Calculated properties

crystal, symmetry, system, theory, remark, result
monoclinic ZrO2, P2_1/c, "substitutional niobium impurity at the zirconium site complexed with a substitutional lanthanum impurity at the zirconium site (Nb_Zr–La_Zr), charge -1, spin 1/2, about C1 symmetry, nucleus: Nb with 7 O at 1.98 to 2.29 Å, part of the defect and with the most spin", PBEsol on HSE06 geometries, "transition-metal guests' couplings missed their lab check; the orbital term is left out, and may be large", axial ⁹³Nb hyperfine coupling b (A∥ = a + 2b) -84.0 MHz
Si-I, -, "substitutional indium complexed with substitutional aluminum (In_Si–Al_Si), net spin 0 μB at charge 0 and 1 μB at charge -1", DD-r2SCAN + one-dimensional multiphonon theory with HSE06 coupling, "from an extrapolated curve; such values missed their lab check badly, and real capture can be far faster", direct multiphonon capture cross-section at 300 K (electron capture at charge 0) 3.5e-18 cm²